Within r2SCAN, Nb4AsP3 (No. 25) is found to have a longest P bond length in the first coordination shell of 2.560 Å. cadmium diphosphide (No. 33) was studied in HSE06, where its longest P bond length in the first coordination shell equals 2.206 Å. Within r2SCAN, Al3P2As (No. 21) (4.5 GPa) is found to have a longest P bond length in the first coordination shell of 2.348 Å and a dilatation ΔV/V of -4.634 %. Within r2SCAN, La6As3P (No. 8) (+0.5% uniaxial strain parallel to [100]) is found to have a longest P bond length in the first coordination shell of 3.049 Å.